First-principles data

Formula, Symmetry, Case, Theory, Remark, ω_max(Γ) [cm-1]
Ru2NiAl3, P-3m1, 2.5 GPa, PBEsol, without LO-TO splitting, 369
Sn3Se3S2Te, P1, -, rVV10, without LO-TO splitting, 263
HfZr4Cu, P4/mmm, same cell size and shape as HfZr4Ag, PET-OMAD-S (machine-learned potential), without LO-TO splitting, 149
MgYAlSn2, P3m1, -, PET-OMat-S (machine-learned potential), without LO-TO splitting, 242